First-principles data

Calculations on Ag3TeSe2 (space group P2_1/m) with r2SCAN+rVV10 yield a first-neighbor distance r(Ag–Se) of 2.56 Å, a first-neighbor distance r(Te–Se) of 2.69 Å and a first-neighbor distance r(Ag–Te) of 2.74 Å.